Computed values

Formula & Space group & Case & Functional & Remark & Result \\
\hline
the reactant complex of the gas-phase ligand exchange Ni(CH2CHCH2)Cp + Al(CH3)2Cl → NiCpCl + Al(CH2CHCH2)(CH3)2 & - & singlet & ωB97X-D3(BJ) & spin-contaminated & Ni–C distance (bond broken in the reaction) 1.97 Å; Mayer bond order of the Ni–C bond broken in the reaction 2.02; Al–Cl distance (bond broken in the reaction) 2.15 Å; Mayer bond order of the Al–Cl bond broken in the reaction 1.02; Ni-Cl internuclear distance for the bond formed in going from reactants to products 3.62 Å; Ni-Cl Mayer bond order (bond formed by the reaction) 0.02 \\
the gas-phase dissociation SnH3Et → SnH3 + C2H5 & - & - & PBE0-D3(BJ)//ωB97X-D3(BJ) & not checked against measurements & bond strength (BDE, 0 K) 2.63 eV \\
adsorbed SF₆ on an unsupported WSe₂ monolayer & - & associative (non-dissociative) adsorption at 0.66 nm⁻² & rev-vdW-DF2//r2SCAN+rVV10 & not checked against measurements & adsorption energy, negative when adsorption is favourable -0.18 eV \\
gas-phase reaction SiMe(OMe)3 + H2O → Si(OH)(OMe)3 + CH4 & - & - & transition-state theory on r2SCAN-D4//PBE0-D3(BJ) & not checked against measurements; the barrier from the reactants' complex may be much higher & log10 of the pseudo-first-order rate constant in s⁻¹ at 100 Pa of co-reactant and 200 °C -15.5; log10 of the pseudo-first-order rate constant in s⁻¹ at 100 Pa of co-reactant and 300 °C -12.6; log10 of the pseudo-first-order rate constant in s⁻¹ at 100 Pa of co-reactant and 400 °C -10.5 \\
gas-phase TS for protolytic formation of Sc(HCOO)Cl₂ from ScCl₃ and HCOOH with release of HCl & - & S = 0 pathway & ωB97X-D3(BJ) & - & distance between the H and Cl atoms of the bond being made 1.36 Å; Mayer's bond order for the nascent hydrogen-chlorine bond 0.79 \\
amorphous phase of In-Ga-Zn-O with 1:1:2 cation stoichiometry & - & 36 Zn atoms, quenched structure 4, no defects & LAK on r2SCAN geometries & such values missed their lab check; a learned potential made the glass & mean absolute C_Q(⁶⁷Zn) (all sites) 23.0 MHz; mean zinc-67 quadrupolar coupling magnitude C_Q for the 25 atoms with 4 oxygen nearest neighbours 22.6 MHz; mean zinc-67 quadrupolar coupling magnitude C_Q for the 9 atoms with 5 oxygen nearest neighbours 18.0 MHz \\
previously adsorbate-free (110) face of rutile-structure TiO₂ loaded with 2.6 HCl per square nanometer & - & A = 1.15 nm² per surface cell & HSE06//r2SCAN+rVV10 & sensitive to the slab's thickness & valence band maximum of the slab's upper half relative to vacuum -8.39 eV; E_LUMO − E_vac for the upper half of the slab -5.14 eV \\
Pt(111), with a quarter layer of O in fcc hollows (2×2) & - & reaction RuCp2 → Ru(C5H5)* + C5H5* (dissociative adsorption), lateral cell area of 1.07 nm² & r2SCAN+rVV10 & not checked against measurements; its electronic state is in doubt & adsorption energy prior to reaction, negative for binding -0.91 eV; reaction energy with the separated reactants as the zero of energy, to the product -0.74 eV; energy of the product at the best site found, relative to the separated reactants -1.82 eV \\
amorphous indium-zinc oxide (1:3 In:Zn) & - & O atom (bonded to 4 Zn at 1.92 to 2.17 Å), quenched structure 1, no defects & LAK on r2SCAN geometries & such values missed their lab check; a learned potential made the glass & ¹⁷O quadrupolar coupling constant C_Q -2.09 MHz \\
H-precovered 4H-SiC(0001) surface with bilayer steps, bare only where the reaction needs open sites & - & reaction C3H8(g) → CH(CH3)2* + H* (dissociative adsorption; CH(CH3)2 goes to the Si atom and H to the C atom) at an atom of a step's edge and a top atom bonded to it (bare C and bare Si), lateral cell area of 2.62 nm² & rev-vdW-DF2//r2SCAN+rVV10 & r2SCAN+rVV10 missed its lab check on barriers & surface reaction barrier from the adsorbed reactant, E_act 1.17 eV; saddle-point energy relative to the separated reactants 0.79 eV; Ea,rev 3.35 eV; overall activation energy, largest rise from any state to a later one 1.17 eV \\
C_Ti in TiSi₂(111) (C54 phase, Si-terminated, site depth 1.8 Å) & - & lattice constants ordered a < b < c, carbon displaced from the site upon relaxation & r2SCAN+rVV10 on rescaled rev-vdW-DF2 geometries & the same calculation in rev-vdW-DF2 missed its lab check on pure metals; the clean surface is partly reconstructed & substitution energy E_subst with CH₄ gas minus 2 H₂ as the C source and solid Ti as the Ti sink 5.43 eV \\
isolated neutral Ca–Cu diatomic system & - & energies in the center-of-mass system, collision at zero impact parameter, lowest state found & scalar-relativistic PBE0 & not checked against measurements & closest-approach distance at 1000 eV 0.512 Å; closest-approach distance at 3000 eV 0.3435 Å \\
SiO₂(101) (α-cristobalite, OSiMe3: 2.4 nm⁻², OH: 2.4 nm⁻²) & - & C atom (in C4H8O; bonded to 2 H and 2 C; one of 2 alike) of reacted butanal (turned into C5H11O (with CH3 from the slab, on Si)), 0.61 nm⁻² coverage & r2SCAN ΔSCF on r2SCAN+rVV10 geometries & not checked against measurements; one of several forms of this termination; other products may be lower & core-level C 1s binding-energy shift (relative to C bonded to 2 H and 2 C in gaseous butanal, 1.52 and 1.52 Å from its heavy neighbours) -1.21 eV; initial-state part of the C 1s shift (relative to C bonded to 2 H and 2 C in gaseous butanal, 1.52 and 1.52 Å from its heavy neighbours) -0.47 eV; final-state (screening) part of the C 1s shift (relative to C bonded to 2 H and 2 C in gaseous butanal, 1.52 and 1.52 Å from its heavy neighbours) -0.74 eV \\
amorphous HfO₂ with 6.7 OH/nm² & - & reaction APTES → C9H22NO3Si* + H* (by N-H scission; APTES = (3-aminopropyl)triethoxysilane), supercell area 1.19 nm², p_gas = 10 Pa & transition-state theory on r2SCAN+rVV10 & this method missed its lab check on sticking probabilities; a by-product's leaving isn't counted; a higher saddle may lie on the way; an unconfirmed saddle; one patch of a glass that a learned potential made; the product can fall back, so it assumes a further step that takes 1 s; with estimated vibrations & log10 of the net rate per site in s⁻¹ at 150 °C, for this reaction in the absence of competing ones -11.7; log10 of the net rate per site in s⁻¹ at 250 °C, for this reaction in the absence of competing ones -9.5; log10 of the net rate per site in s⁻¹ at 350 °C, for this reaction in the absence of competing ones -9.2; log10 of the net rate per site in s⁻¹ at 450 °C, for this reaction in the absence of competing ones -10.3 \\
amorphous gallium-zinc oxide (1:1 Ga:Zn) & - & Zn atom (with a share of the trapped electrons; neighbours O at 2.01, 2.20 and 2.27 Å; nearest metal Zn at 2.49 Å; 2.59 Å from the defect) at interstitial H (charge -1; as a hydroxyl; nearest metals Zn at 2.5 Å, Ga at 2.6 Å, Zn at 2.6 Å, Zn at 2.6 Å and Zn at 2.6 Å) & LAK ΔSCF on r2SCAN geometries & not checked against measurements; a learned potential made the glass; it may ionize in a larger cell; metals trap two of the electrons, and in HSE06 such forms are almost never as stable as charge +1; includes a lasting rearrangement of the glass; without the cell's charged background, about 0.2 eV higher per unit of positive charge & Zn 2p core-level shift (CLS) from the mean Zn binding energy in the pristine film -0.36 eV \\
elementary step AlH₃Br* + * → AlH₃* + Br* on W(110) & - & - & rev-vdW-DF2 & this method missed its lab check & barrier height from the adsorbed reactant to the transition state 0.48 eV \\
amorphous InGaZnO₄ quenched at 270 K/ps & - & O atom (bonded to 1 In, 1 Ga and 2 Zn at 1.91 to 2.29 Å), quenched structure 8, no defects & r2SCAN with semicore states & such values missed their lab check; a learned potential made the glass & ¹⁷O quadrupolar coupling constant C_Q -4.33 MHz \\
reaction Ru(dmbd)(CO)3(g) + 4 chd(g) → Ru(s) + 2/3 dmbd(g) + 14/3 C6H6(g) + 1/3 CH3CCH(g) + 3 H2O(g) & - & chd: 1,3-cyclohexadiene, dmbd: 2,3-dimethylbutadiene & optB88-vdW//rev-vdW-DF2 & this method missed its lab check, putting depositions too far uphill & electronic energy of reaction -2.16 eV; ΔG at 200 °C with each gas at 1 bar -4.46 eV; ΔG at 300 °C with each gas at 1 bar -4.90 eV; ΔG at 400 °C with each gas at 1 bar -5.35 eV \\
cyclo[CH2CH2CH2CH2CH2CH] adsorbed on Ru/Si-terminated CsCl-type RuSi(110) & - & - & rev-vdW-DF2 & - & nearest surface Si distance from adsorbate C 1.98 Å; largest C-C bond length inside the adsorbate 1.53 Å \\
amorphous Ga₂O₃ & - & O atom (bonded to 3 Ga; 2.55 Å from the defect) (the higher in coupling of 2 such) at an O vacancy holding one H (charge -1; as H on metal; the missing O was bonded to 3 Ga; nearest metals Ga at 1.6 Å, Ga at 1.9 Å, Ga at 2.4 Å, Ga at 3.2 Å and Ga at 3.5 Å) & HSE06 on r2SCAN geometries & such values missed their lab check; a learned potential made the glass; metals trap two of the electrons, and in HSE06 such forms are almost never as stable as charge +1 & ¹⁷O quadrupolar coupling constant C_Q 6.31 MHz \\
NH₂/NH-terminated amorphous Si₃N₄ (4.3 NH₂/nm², 4.3 NH/nm²) & - & MoO2Cl2 adsorbed on a full inhibitor layer of dichlorodimethylsilane (bound by SiMe2Cl2 + H* → SiC2H6Cl* + HCl; 2.6 per nm²), less one molecule per cell,, slab cell with a surface area of 1.16 nm² & transition-state theory on optB88-vdW//r2SCAN+rVV10 & not checked against measurements; one patch of a glass that a learned potential made; the slab has a lower form; with estimated vibrations & Arrhenius desorption activation energy of the intact molecule at 400 °C 1.12 eV; log10 of the rate constant for non-dissociative desorption in s⁻¹ at 250 °C 6.5; log10 of the rate constant for non-dissociative desorption in s⁻¹ at 400 °C 8.9; log10 of the rate constant for non-dissociative desorption in s⁻¹ at 550 °C 10.4 \\
HfO₄Si & I4₁/amd & nitrogen-for-oxygen substitution, charge +3, spin 1, about C1 symmetry, nucleus: O with 1 N at 1.29 Å, 1 Si at 1.77 Å and 1 Hf at 2.68 Å, 1.29 Å from the atom with the most spin & HSE06 & this charge is never the stable one; a lower, rearranged state exists & Fermi contact hyperfine coupling a_iso of ¹⁷O -17.6 MHz; b(¹⁷O) in A∥ = a + 2b 13.7 MHz; CQ(¹⁷O) -9.84 MHz; η_EFG 0.47; local spin population from Voronoi analysis 0.299 electrons; s-projected spin magnetization within the atom's PAW sphere 0.005 electrons \\
3.12 cat.% Al + 3.12 cat.% Ga co-doped tetragonal ZrO₂ (P42/nmc) with compensating O vacancies on 1.56% of O sites & - & 0 GPa, Zr₃₀AlGaO₆₃ quasirandom supercell, single configuration & r2SCAN+rVV10 & not checked against measurements & pseudocubic short-axis length 5.067 Å; intermediate pseudocubic lattice constant 5.068 Å; longest edge of the pseudocubic cell 5.191 Å \\
wurtzite GaN & - & stress-free & r2SCAN+rVV10 & - & mean basal-plane Born effective charge of Ga (⊥ c) 2.63 e; mean c-axis Born effective charge of Ga 2.77 e; mean basal-plane Born effective charge of N (⊥ c) -2.63 e; mean c-axis Born effective charge of N -2.77 e \\